DFT (r2SCAN) gives CdSnGeZnO₄ [Pm, monoclinic] (+1.5% shear strain between [010] and [001]) an energy relative to the unstrained cell of 0.210 meV/atom and a shear stress of 0.307 GPa.
DFT (r2SCAN) predicts that tiemannite (mercury selenide) (-1% biaxial strain in the (110) plane) has an energy relative to the unstrained cell of 1.291 meV/atom and a mean in-plane stress, positive in tension of -0.708 GPa.
MEAM (force field) gives fcc iridium [Fm3̄m, cubic] (-1.5% uniaxial strain along [111]) an energy relative to the unstrained cell of 6.638 meV/atom and a uniaxial stress, positive in tension of -10.07 GPa.
mBEEF gives Cs₂Sr₂PBi [P4mm, tetragonal] (+3% biaxial strain in the (100) plane) an energy relative to the unstrained cell of 8.354 meV/atom and a mean in-plane stress, positive in tension of 1.003 GPa.